DFT results

Formula  Space group  Functional  Result
Cs2TaI4Br2  C2/m  DFT-HSE06  computed band gap E_g 1.34 eV
intermetallic LaRuZn₄  No. 65  DFT-r2SCAN  (ρλ)_max (worst transport axis) 38.3 ×10⁻¹⁶ Ω m²